{"compound": "MoVS4", "system": "neutral S vacancy (next to 1 Mo and 2 V) in a sheet, 36-atom cell", "method": "r2SCAN", "workfunction [eV]": 5.85}
{"compound": "Ca3Sr3As4P2", "space_group": "No. 189", "method": "BEEF-vdW", "remark": "doubtful: it includes the strain energy of another functional's geometry", "alloy formation enthalpy from the P-62m parent compounds Ca3As2P and Sr3As2P [meV/atom]": 11.96}